{"compound": "hydroxylated α-cristobalite SiO2(101) (single silanols, 4.9 OH/nm²)", "system": "surface O atom (bonded to H and Si, and to Zr of the adsorbate; level with the adsorbate-free surface's top heavy atom) beside the adsorbed product of the step Zr-O-H* + HfCl4 → Zr-O-HfCl3* + HCl (earlier: ZrCl4 binds at O-H and loses Cl as HCl, then H2O replaces the grafted group's Cl with OH, releasing HCl (three times)), adsorbed at an areal density of 0.61/nm²", "method": "r²SCAN ΔSCF on r²SCAN+rVV10 geometries", "remark": "its lab check passed, but had no case like this; the product may have lower forms", "O 1s XPS binding energy referred to the vacuum level of the surface before adsorption and calibrated to a single measured peak [eV]": 539.75, "oxygen 1s core-electron binding energy shift (ΔCEBE) from the same level in the substrate [eV]": 1.78, "initial-state component of the O 1s binding energy shift with respect to the substrate line [eV]": 1.64, "core-hole screening contribution to the O 1s BE shift relative to the substrate signal [eV]": 0.14}
{"compound": "hydroxylated α-Al2O3(0001) surface with 15.3 bridging OH groups per nm²", "system": "surface O atom (bonded to H and 2 Al, and to Ga of the adsorbate; donating 2 H bonds to O; 0.1 Å above the adsorbate-free surface's top heavy atom) beside intact adsorbed GaMe3, adsorbed at an areal density of 0.73/nm²", "method": "PBEsol ΔSCF on r²SCAN+rVV10 geometries", "remark": "its lab check passed, but had no case like this", "O 1s XPS binding energy referred to the vacuum level of the surface before adsorption and calibrated to a single measured peak [eV]": 536.02, "oxygen 1s core-electron binding energy shift (ΔCEBE) from the same level in the substrate [eV]": 1.68}
{"compound": "aminated monoclinic HfO2(001), with 3.8 bridging NH2 and 3.8 bridging OH per nm²", "system": "surface O atom (bonded to 2 Hf, and to Hf of the adsorbate; accepting an H bond from O; 0.4 Å below the adsorbate-free surface's top heavy atom) beside the adsorbed product of the step N-H* + Hf(NMe2)4 → N-Hf(NMe2)3* + HNMe2, coverage 0.95 per nm²", "method": "HSE06 ΔSCF on r²SCAN+rVV10 geometries", "remark": "its lab check passed, but had no case like this; the surface is metastable, as it has a lower form; the product may have lower forms", "O 1s XPS binding energy referred to the vacuum level of the surface before adsorption and calibrated to a single measured peak [eV]": 534.57, "oxygen 1s core-electron binding energy shift (ΔCEBE) from the same level in the substrate [eV]": -0.13}
{"compound": "NH2/H-terminated Si(100)-(2×1) (one of each per dimer, all NH2 on the same side of the dimer row)", "system": "O atom (in H2O, which has no bond to the surface; bonded to 2 H; accepting an H bond from N, donating an H bond to N) of reacted H2O2 (split into H2O (with no bond to the surface) and O (on Si)), adsorbed at an areal density of 0.85/nm²", "method": "HSE06 ΔSCF on r²SCAN+rVV10 geometries", "remark": "other products may be lower", "O 1s XPS binding energy referred to the vacuum level of the surface before adsorption and calibrated to a single measured peak [eV]": 536.50}